Calculated properties

amorphous SiO2 of ordinary density, built by bond switching, one Ar atom by r2SCAN on r2SCAN+rVV10 geometries (remark: the same calculation in r2SCAN+rVV10 missed its lab check on average over such films; the glass is a bond-switching model) -> barrier to permeation (highest point of the easiest path through the glass, relative to the free gas, median over 5 cells) 1.17 eV, barrier to diffusion (highest point of the easiest path through the glass, relative to the lowest site, median over 5 cells) 1.14 eV
3-hexyne adsorbed on TiN(111), with a full layer of O in the places of the next N, molecularly adsorbed at 0.68 per nm² by rev-vdW-DF2 (remark: not checked against measurements; an idealized termination; a bond of the surface opens) -> adsorption energy (negative if bound) -0.65 eV
InGaZnO4 in P2/m, interstitial Li, with its cations ordered, in the lowest form on its migration path by r²SCAN (remark: a rival form or path lies close; not checked against measurements) -> relaxation volume (charge +1, Fermi level at the valence band top) 6.2 Å³, relaxation volume (charge +1, Fermi level at the conduction band bottom) 9.4 Å³
gas-phase dissociative ionization e⁻ + ZrCl3(OMe) → ZrCl3⁺ + OCH3 + 2 e⁻ by ωB97M-V//ωB97X-D3(BJ) (remark: not checked against measurements) -> thermochemical threshold energy at 0 K 12.83 eV